MgPd5 in Cmmm, at 3 GPa; PBEsol; calculated band gap: 0.00 eV
Li2ZrCl6 in R-3; optB88-vdW; hole eff. mass (directional harmonic avg.): 1.266 m_e
NaIrF6 in R-3, +3% uniaxial strain along [1-100], other dimensions held; r2SCAN (remark: doubtful: the cells may be in different spin or electronic states, so their differences needn't come from the stated change); highest spin magnetic moment among all atomic sites: 1.066 Bohr magnetons; strain energy per atom: -10.53 meV/atom
La2NiZn in Amm2, +1.5% biaxial strain in the (001) plane; r2SCAN; density of states within about 0.2 eV of the Fermi energy: 0.901 states/eV per atom; average Fermi velocity: 2.469 10⁵ m/s; strain energy per atom: 2.068 meV/atom; mean in-plane stress σ_∥ (positive = tensile): 0.847 GPa